First-principles data

Q: What does r2SCAN give for Al2MgSiN4 (Pmn21, no. 31)?
A: The calculated band gap is 4.89 eV.

Task: estimate the r²SCAN+rVV10 result for GaGe2As (I-42d, no. 122).
Answer: density 5.25 g/cm³, energy above competing phases 174 meV/atom and cohesive energy 3.60 eV/atom